Calculated properties

DFT (r2SCAN) run on CePt2In2 (P21/m, No. 11) finished: occupation n_5d per Ce atom = 2.2, centroid of the occupied Ce 5d PDOS (EF = 0) = -2.96 eV, occupation n_4f per Ce atom = 1.2, centroid of the occupied Ce 4f PDOS (EF = 0) = -0.34 eV, occupation n_5d per Pt atom = 9.0, centroid of the occupied Pt 5d PDOS (EF = 0) = -3.31 eV
DFT (r2SCAN) run on Zr2OsPtBi2 (I-42d, No. 122) finished: occupation n_4d per Zr atom = 3.0, Zr 4d-band center vs. VBM (occupied states) = -2.01 eV, occupation n_5d per Os atom = 7.3, Os 5d-band center vs. VBM (occupied states) = -1.86 eV, occupation n_5d per Pt atom = 9.0, Pt 5d-band center vs. VBM (occupied states) = -3.82 eV
r²SCAN+U run on Cu2TaF8 (P-3m1, No. 164) finished: occupation n_3d per Cu atom = 9.5, centroid of the occupied Cu 3d PDOS (EF = 0) = -2.84 eV, occupation n_5d per Ta atom = 2.0, centroid of the occupied Ta 5d PDOS (EF = 0) = -8.13 eV, occupation n_2p per F atom = 5.6, centroid of the occupied F 2p PDOS (EF = 0) = -6.11 eV
r²SCAN+rVV10 run on C7H7FN2S (P21/c, No. 14) finished: occupation n_2p per C atom = 2.6, C 2p-band center vs. VBM (occupied states) = -5.10 eV, occupation n_1s per H atom = 0.6, H 1s-band center vs. VBM (occupied states) = -6.62 eV, occupation n_2p per N atom = 3.9, N 2p-band center vs. VBM (occupied states) = -6.00 eV